First-principles data

Crystal  Case  Theory  Remark  Transition level above valence band of 4H-SiC (-1/-2) [eV]  Transition level below conduction band of 4H-SiC (-1/-2) [eV]  Transition level above valence band of amorphous SiO2 (-1/-2) [eV]  Transition level below conduction band of amorphous SiO2 (-1/-2) [eV]
interstitial O defect in the near-interface region of a SiO₂/4H-SiC(11̄00) stack  host a-SiO₂, depth from interface 2: 0.1 Å, bonded neighbors: 3 Si at q = +2, 2 Si at q = -2  HSE06  one site in one model; a metastable level; its rebonding leaves an atom further out short of a bond; its depth differs with its charge; this method missed its lab check  2.80  0.34  5.29  2.18